MgI2, neutral I vacancy in a sheet, 36-atom cell / DFT-r2SCAN / net spin moment of the cell 1 μB / largest spin moment on one atom 0.056 μB
Sr2NiTeO6 in I4/m, neutral H_{i}, 30-atom simulation cell / DFT-r2SCAN / net spin moment of the cell 5.094 μB / largest spin moment on one atom 1.594 μB
ordered Cd0.25Mg0.75F2 in C2/m, O_{F} (site 3 of 3), 12.5% O doping / DFT-PBE / net spin moment of the cell 1 μB / largest spin moment on one atom 0.887 μB
cubic SrTiO3 in Pm-3m, V substituting for Ti, 12.5% V / DFT (LDA) (remark: doubtful) / net spin moment of the cell 0.333 μB / largest spin moment on one atom 0.264 μB
wurtzite GaN in P63mc, Pb substituting for Ga, 1 in 18 / LAK / net spin moment of the cell 0.927 μB / largest spin moment on one atom 0.180 μB
CrF3 in R-3c, neutral V_{F}, 32-atom simulation cell / DFT-PBE / net spin moment of the cell 25 μB / largest spin moment on one atom 3.474 μB
ordered Hf0.5Zr0.5O2 in Pc, La_{Zr}, substituted fraction x = 1/4 / DFT-r2SCAN / net spin moment of the cell 1 μB / largest spin moment on one atom 0.519 μB
GeSiO4 in Pmn21, N substituting for O (next to 1 Ge and 2 Si), 12.5% N / DFT-PBE / net spin moment of the cell 1 μB / largest spin moment on one atom 0.549 μB
ordered In0.75Ga0.25As in R3m, Hg_{In} (site 3 of 3), substituted fraction x = 1/12 / DFT (LDA) (remark: doubtful) / net spin moment of the cell 0.003 μB / largest spin moment on one atom 0.000 μB
GeSi11 in P3m1, neutral H_{i}, 48-atom simulation cell / DFT (LDA) (remark: doubtful: the moment doesn't fit the electron count, so bands are partly filled on this k-mesh) / net spin moment of the cell 0.555 μB / largest spin moment on one atom 0.053 μB
wurtzite AlN in P6_3mc, C_{N}, substituted fraction x = 1/24 / DFT-PBE / net spin moment of the cell 1 μB / largest spin moment on one atom 0.328 μB
Hg3S2Se in C2, Bi substituting for S, 1 in 8 / PBE+D3(BJ) (remark: doubtful: the moment doesn't fit the electron count, so bands are partly filled on this k-mesh) / net spin moment of the cell 0.746 μB / largest spin moment on one atom 0.187 μB